First-principles data

amorphous InGaZnO_x (In/Ga/Zn molar ratio 2/1/1), O atom (bonded to 2 In, 1 Ga and 1 Zn; to 3 In without the defect; 2.45 Å from the defect) at interstitial H (charge -1; as H on metal; nearest metals In at 1.8 Å, In at 1.9 Å, Zn at 2.7 Å, Zn at 3.0 Å and In at 3.2 Å) / LAK on r2SCAN geometries (remark: such values missed their lab check; a learned potential made the glass; usually not the lowest form at this charge) / quadrupole coupling C_Q of ¹⁷O: 3.15 MHz
amorphous In-Ga-Zn oxide (In:Ga:Zn = 2:3:1), O atom (bonded to 1 In and 2 Ga at 1.82 to 2.36 Å), defect-free, quenched sample 3 / HSE06 on r2SCAN geometries (remark: such values missed their lab check; a learned potential made the glass) / quadrupole coupling C_Q of ¹⁷O: 4.62 MHz
amorphous In-Ga oxide (In:Ga = 1:2), O atom (bonded to 2 In and 1 Ga; 3.00 Å from the defect) at an O vacancy (charge 0; the missing O was bonded to 1 In and 2 Ga; nearest metals Ga at 1.2 Å, In at 2.2 Å, Ga at 2.6 Å, Ga at 2.8 Å and Ga at 3.5 Å) / r²SCAN (remark: such values missed their lab check; a learned potential made the glass) / quadrupole coupling C_Q of ¹⁷O: 4.40 MHz / field-gradient asymmetry η: 0.44
amorphous InGaZnO_x (In/Ga/Zn molar ratio 1/3/6), O atom (bonded to 1 In, 1 Ga and 1 Zn; 1.65 Å from the defect) at interstitial H (charge -1; as a hydroxyl; nearest metals Zn at 2.4 Å, In at 2.6 Å, Ga at 2.6 Å, Ga at 2.6 Å and Zn at 2.7 Å) / r²SCAN (remark: such values missed their lab check; a learned potential made the glass; metals trap two of the electrons, and in HSE06 such forms are almost never as stable as charge +1) / quadrupole coupling C_Q of ¹⁷O: 3.95 MHz / field-gradient asymmetry η: 0.24
amorphous In-Zn mixed oxide with a molar In-to-Zn ratio of 1:3, O atom (bonded to 1 In and 3 Zn; 3.51 Å from the defect) at an O vacancy with one H 2.4 Å away (charge -1; as H on metal; the missing O was bonded to 1 In and 3 Zn; the metals nearest to the vacant site are In at 1.7 Å, Zn at 1.8 Å, Zn at 2.0 Å, Zn at 2.3 Å and In at 3.3 Å) / r²SCAN (remark: such values missed their lab check; a learned potential made the glass; it may ionize in a larger cell; metals trap two of the electrons, and in HSE06 such forms are almost never as stable as charge +1) / quadrupole coupling C_Q of ¹⁷O: 2.29 MHz / field-gradient asymmetry η: 0.50
amorphous In-Ga mixed oxide with a molar In-to-Ga ratio of 1:1, O atom (bonded to 2 In and 1 Ga; 3.77 Å from the defect) at interstitial H (charge +1; as a hydroxyl; nearest metals Ga at 2.4 Å, Ga at 2.7 Å, In at 2.8 Å, In at 2.8 Å and In at 2.8 Å) / LAK on r2SCAN geometries (remark: such values missed their lab check; a learned potential made the glass) / quadrupole coupling C_Q of ¹⁷O: 4.49 MHz
amorphous In-Zn mixed oxide with a molar In-to-Zn ratio of 1:2, O atom (bonded to 2 In and 2 Zn; 3.47 Å from the defect) at an O vacancy holding one H (charge +1; as H on metal; the missing O was bonded to 1 In and 3 Zn; nearest metals Zn at 1.9 Å, Zn at 1.9 Å, In at 2.4 Å, Zn at 2.8 Å and In at 3.0 Å) / LAK on r2SCAN geometries (remark: such values missed their lab check; a learned potential made the glass; includes a lasting rearrangement of the glass) / quadrupole coupling C_Q of ¹⁷O: 2.02 MHz
amorphous InGaZnO_x (In/Ga/Zn molar ratio 1/1/4), O atom (bonded to 1 Ga and 3 Zn at 1.89 to 2.17 Å), defect-free, melt-quenched sample 5 / HSE06 on r2SCAN geometries (remark: such values missed their lab check; a learned potential made the glass) / quadrupole coupling C_Q of ¹⁷O: 2.58 MHz
amorphous InGaZnO_x (In/Ga/Zn molar ratio 4/1/1), O atom (bonded to 2 In and 1 Ga; 3.68 Å from the defect) at interstitial H (charge -1; as a hydroxyl; nearest metals Zn at 2.4 Å, In at 2.6 Å, In at 2.7 Å, In at 3.0 Å and In at 3.3 Å) / HSE06 on r2SCAN geometries (remark: such values missed their lab check; a learned potential made the glass; metals trap two of the electrons, and in HSE06 such forms are almost never as stable as charge +1; includes a lasting rearrangement of the glass) / quadrupole coupling C_Q of ¹⁷O: 4.62 MHz
amorphous Ga-Zn mixed oxide with a molar Ga-to-Zn ratio of 1:5, O atom (bonded to 2 Ga and 2 Zn; to 2 Ga and 1 Zn without the defect; 2.41 Å from the defect) at an O vacancy (charge +2; the missing O was bonded to 1 Ga and 3 Zn; nearest metals Ga at 2.0 Å, Zn at 2.1 Å, Zn at 2.6 Å, Zn at 2.7 Å and Ga at 3.2 Å) / LAK on r2SCAN geometries (remark: such values missed their lab check; a learned potential made the glass) / quadrupole coupling C_Q of ¹⁷O: -3.84 MHz
amorphous In-Ga oxide (In:Ga = 2:1), O atom (bonded to 3 In and 1 Ga at 1.90 to 2.26 Å), defect-free, quenched sample 4 / r²SCAN (remark: such values missed their lab check; a learned potential made the glass) / quadrupole coupling C_Q of ¹⁷O: -3.22 MHz / field-gradient asymmetry η: 0.60
amorphous InGaZnO_x (In/Ga/Zn molar ratio 1/4/1), O atom (bonded to 1 In and 2 Ga at 1.81 to 2.09 Å), defect-free, melt-quenched sample 5 / HSE06 on r2SCAN geometries (remark: such values missed their lab check; a learned potential made the glass) / quadrupole coupling C_Q of ¹⁷O: 5.42 MHz
amorphous InGaZnO_x (In/Ga/Zn molar ratio 2/1/2), O atom (bonded to 2 In and 1 Ga; 3.44 Å from the defect) at interstitial H (charge -1; as H on metal; nearest metals Zn at 1.6 Å, Ga at 1.8 Å, In at 2.8 Å, In at 3.1 Å and In at 3.3 Å) / r²SCAN (remark: such values missed their lab check; a learned potential made the glass; usually not the lowest form at this charge) / quadrupole coupling C_Q of ¹⁷O: 5.80 MHz / field-gradient asymmetry η: 0.28
amorphous In-Zn oxide (In:Zn = 5:1), O atom (bonded to 4 In; to 3 In without the defect; 2.90 Å from the defect) at an O vacancy holding one H (charge -1; as H on metal; the missing O was bonded to 4 In; nearest metals In at 1.9 Å, In at 2.0 Å, In at 2.3 Å, In at 2.9 Å and Zn at 3.7 Å) / HSE06 on r2SCAN geometries (remark: such values missed their lab check; a learned potential made the glass; it may ionize in a larger cell; metals trap two of the electrons, and in HSE06 such forms are almost never as stable as charge +1) / quadrupole coupling C_Q of ¹⁷O: 3.76 MHz
amorphous InGaZnO_x (In/Ga/Zn molar ratio 3/2/1), O atom (bonded to 3 In and 1 Ga; 2.60 Å from the defect) at interstitial H (charge -1; as H on metal; nearest metals In at 1.8 Å, In at 1.9 Å, In at 2.7 Å, In at 3.0 Å and Zn at 3.2 Å) / r²SCAN (remark: such values missed their lab check; a learned potential made the glass; usually not the lowest form at this charge) / quadrupole coupling C_Q of ¹⁷O: 4.44 MHz / field-gradient asymmetry η: 0.50
amorphous InGaZnO_x (In/Ga/Zn molar ratio 2/1/3), O atom (bonded to 1 Ga and 2 Zn; 3.70 Å from the defect) at an O vacancy holding one H (charge -1; as H on metal; the missing O was bonded to 1 In, 1 Ga and 1 Zn; nearest metals Zn at 1.7 Å, Ga at 1.7 Å, In at 2.3 Å, In at 2.8 Å and Zn at 3.2 Å) / LAK on r2SCAN geometries (remark: such values missed their lab check; a learned potential made the glass; it may ionize in a larger cell; metals trap two of the electrons, and in HSE06 such forms are almost never as stable as charge +1) / quadrupole coupling C_Q of ¹⁷O: 4.82 MHz
amorphous Ga-Zn mixed oxide with a molar Ga-to-Zn ratio of 1:2, O atom (bonded to 1 Ga and 3 Zn at 1.88 to 2.22 Å), defect-free, melt-quenched sample 6 / HSE06 on r2SCAN geometries (remark: such values missed their lab check; a learned potential made the glass) / quadrupole coupling C_Q of ¹⁷O: -2.71 MHz
glassy Ga2O3, O atom (bonded to 3 Ga; 3.80 Å from the defect) at interstitial H (charge -1; as a hydroxyl; nearest metals Ga at 2.4 Å, Ga at 2.5 Å, Ga at 2.7 Å, Ga at 2.9 Å and Ga at 3.2 Å) / r²SCAN (remark: such values missed their lab check; a learned potential made the glass; metals trap two of the electrons; includes a lasting rearrangement of the glass) / quadrupole coupling C_Q of ¹⁷O: 5.11 MHz / field-gradient asymmetry η: 0.31
glassy In2O3, O atom (bonded to 3 In; 2.64 Å from the defect) at interstitial H (charge -1; as H on metal; nearest metals In at 1.7 Å, In at 2.2 Å, In at 2.6 Å, In at 2.8 Å and In at 2.9 Å) / r²SCAN (remark: such values missed their lab check; a learned potential made the glass; usually not the lowest form at this charge) / quadrupole coupling C_Q of ¹⁷O: 3.39 MHz / field-gradient asymmetry η: 0.49
amorphous InGaZnO_x (In/Ga/Zn molar ratio 1/1/2), O atom (bonded to 2 In and 1 Zn; 2.76 Å from the defect) at interstitial H (charge -1; as a hydroxyl; nearest metals Zn at 2.5 Å, Zn at 2.5 Å, Zn at 2.7 Å, Ga at 2.8 Å and In at 3.1 Å) / HSE06 on r2SCAN geometries (remark: such values missed their lab check; a learned potential made the glass; it may ionize in a larger cell; metals trap two of the electrons, and in HSE06 such forms are almost never as stable as charge +1; includes a lasting rearrangement of the glass) / quadrupole coupling C_Q of ¹⁷O: 4.28 MHz
amorphous Ga-Zn mixed oxide with a molar Ga-to-Zn ratio of 1:1, O atom (neighbours Ga at 1.84 Å (which has 4 O), Zn at 1.98 Å (4 O), Zn at 2.01 Å (3 O); 2.67 Å from the defect) at an O vacancy holding two H (charge 0; as two H on metals; the missing O was bonded to 1 Ga and 2 Zn; nearest metals Ga at 1.8 Å, Zn at 2.0 Å, Zn at 2.1 Å, Zn at 2.8 Å and Zn at 3.7 Å) / HSE06 on r2SCAN geometries (remark: such values missed their lab check; a learned potential made the glass) / quadrupole coupling C_Q of ¹⁷O: 5.57 MHz / field-gradient asymmetry η: 0.47
amorphous InGaZnO_x (In/Ga/Zn molar ratio 4/2/3), O atom (bonded to 1 In, 1 Ga and 1 Zn; 3.85 Å from the defect) at an O vacancy holding one H (charge -1; as H on metal; the missing O was bonded to 1 In, 1 Ga and 2 Zn; nearest metals Ga at 1.7 Å, Zn at 1.9 Å, Zn at 1.9 Å, In at 2.6 Å and Ga at 3.2 Å) / r²SCAN (remark: such values missed their lab check; a learned potential made the glass; metals trap two of the electrons, and in HSE06 such forms are almost never as stable as charge +1) / quadrupole coupling C_Q of ¹⁷O: 4.14 MHz / field-gradient asymmetry η: 0.76
amorphous Ga-Zn mixed oxide with a molar Ga-to-Zn ratio of 2:1, O atom (bonded to 3 Ga and 1 Zn at 1.88 to 2.20 Å), defect-free, melt-quenched sample 5 / HSE06 on r2SCAN geometries (remark: such values missed their lab check; a learned potential made the glass) / quadrupole coupling C_Q of ¹⁷O: 3.55 MHz
amorphous In-Ga oxide (In:Ga = 1:5), O atom (bonded to 1 In and 3 Ga; to 3 Ga without the defect; 3.41 Å from the defect) at an O vacancy (charge +2; the missing O was bonded to 2 In and 2 Ga; nearest metals Ga at 1.7 Å, Ga at 2.2 Å, In at 2.5 Å, In at 2.9 Å and Ga at 3.1 Å) / HSE06 on r2SCAN geometries (remark: such values missed their lab check; a learned potential made the glass; includes a lasting rearrangement of the glass) / quadrupole coupling C_Q of ¹⁷O: 3.14 MHz
amorphous In-Ga-Zn oxide (In:Ga:Zn = 10:1:1), O atom (bonded to 3 In and 1 Zn at 1.98 to 2.17 Å), defect-free, quenched sample 7 / HSE06 on r2SCAN geometries (remark: such values missed their lab check; a learned potential made the glass) / quadrupole coupling C_Q of ¹⁷O: 1.35 MHz
amorphous In-Zn mixed oxide with a molar In-to-Zn ratio of 1:1, O atom (bonded to 3 In and 1 Zn at 1.99 to 2.20 Å), defect-free, melt-quenched sample 5 / r²SCAN (remark: such values missed their lab check; a learned potential made the glass; the sign means little, as η is near 1) / quadrupole coupling C_Q of ¹⁷O: 1.46 MHz / field-gradient asymmetry η: 0.94
amorphous Ga-Zn oxide (Ga:Zn = 5:1), O atom (bonded to 3 Ga; 2.90 Å from the defect) at an O vacancy (charge +2; the missing O was bonded to 3 Ga; nearest metals Ga at 1.9 Å, Ga at 2.6 Å, Ga at 2.8 Å, Ga at 3.0 Å and Ga at 3.0 Å) / r²SCAN (remark: such values missed their lab check; a learned potential made the glass; includes a lasting rearrangement of the glass) / quadrupole coupling C_Q of ¹⁷O: 5.85 MHz / field-gradient asymmetry η: 0.28
amorphous In-Zn mixed oxide with a molar In-to-Zn ratio of 2:1, O atom (bonded to 4 In; 3.51 Å from the defect) at an O vacancy holding two H (charge +2; as one H on metal and a hydroxyl; the missing O was bonded to 4 In; nearest metals In at 1.9 Å, In at 2.4 Å, In at 2.5 Å, In at 2.9 Å and Zn at 3.5 Å) / r²SCAN (remark: such values missed their lab check; a learned potential made the glass; the sign means little, as η is near 1) / quadrupole coupling C_Q of ¹⁷O: -2.71 MHz / field-gradient asymmetry η: 0.93
amorphous InGaZnO4 of low density (5.24 g/cm³), O atom (bonded to 2 Ga and 1 Zn; 2.77 Å from the defect) at an O vacancy (charge +2; the missing O was bonded to 1 In, 1 Ga and 1 Zn; nearest metals Zn at 1.8 Å, In at 2.3 Å, Ga at 2.5 Å, Ga at 3.5 Å and In at 4.0 Å) / HSE06 on r2SCAN geometries (remark: such values missed their lab check; a learned potential made the glass; includes a lasting rearrangement of the glass) / quadrupole coupling C_Q of ¹⁷O: 5.04 MHz
amorphous InGaZnO_x (In/Ga/Zn molar ratio 5/1/3), O atom (bonded to 3 In and 1 Zn at 2.05 to 2.40 Å), defect-free, melt-quenched sample 5 / r²SCAN (remark: such values missed their lab check; a learned potential made the glass; the sign means little, as η is near 1) / quadrupole coupling C_Q of ¹⁷O: 1.87 MHz / field-gradient asymmetry η: 0.91
amorphous InGaZnO_x (In/Ga/Zn molar ratio 1/2/1), O atom (bonded to 1 In and 2 Ga at 1.82 to 2.10 Å), defect-free, melt-quenched sample 6 / HSE06 on r2SCAN geometries (remark: such values missed their lab check; a learned potential made the glass) / quadrupole coupling C_Q of ¹⁷O: 5.81 MHz
amorphous In-Zn mixed oxide with a molar In-to-Zn ratio of 1:5, O atom (bonded to 1 In and 3 Zn; 2.62 Å from the defect) at interstitial H (charge -1; as H on metal; nearest metals In at 1.8 Å, Zn at 1.8 Å, Zn at 2.8 Å, Zn at 2.9 Å and Zn at 3.0 Å) / HSE06 on r2SCAN geometries (remark: such values missed their lab check; a learned potential made the glass; usually not the lowest form at this charge) / quadrupole coupling C_Q of ¹⁷O: 1.56 MHz